| compound | space group | system | theory | remark | mean electron mass [m_e] |
|---|---|---|---|---|---|
| orthorhombic Cl$_2$O$_2$W | Pmc2$_1$ | -3% uniaxial strain along [100] | rev-vdW-DF2 | doubtful | 0.68 |
| cubic BaCl$_2$ | Fm$\bar{3}$m | +1.5% uniaxial strain along [001] | r2SCAN | - | 0.41 |
| Mg2GeO2Se2 | Cm | -4.5% uniaxial strain along [010] | vdW-DF-C09 | - | 0.27 |
| rhombohedral ordered Si$_{0.5}$Ge$_{0.5}$ | R$\bar{3}$m | +1.5% uniaxial strain along [0001] | LDA | doubtful: the gap is so narrow that the bands may be inverted | 0.18 |
| monoclinic As$_2$S$_3$ | C2/m | on the lattice of As2Se3 | PBE+rVV10L | - | 0.20 |
| cubic F$_6$K$_3$Mo | Fm$\bar{3}$m | - | PBE | - | 0.58 |
| monoclinic ordered Ge$_{0.5}$Si$_{2.5}$N$_4$ | Pm | +3% uniaxial strain along [010] | GFN1-xTB (tight binding) | - | 0.85 |
| monoclinic LaLuO$_8$Ta$_2$ | P2 | on the lattice of YLuTa2O8 | PBE | doubtful | 1.81 |